DFT results

Within the study of adsorption in HSE06+D4 (starting from r²SCAN's structures), the (100) face of C4 Nb1 Ti3 [Pm-3m] is found to have an adsorption energy of H by HSE06+D4 of -0.42 eV. Within r²SCAN, the (103) face of Co1 La2 O4 [I4/mmm] (remark: may be polar) is found to have a surface energy of 1.0 J/m².